crystal, symmetry, functional, V_zz at the Pb nucleus [×10²¹ V/m²], V_zz at the Zr nucleus [×10²¹ V/m²], V_zz at the F nucleus [×10²¹ V/m²], EFG asymmetry parameter η at the F site
ZrPbF6, Fm-3m, r2SCAN meta-GGA, 0.00, 0.00, 5.07, 0.00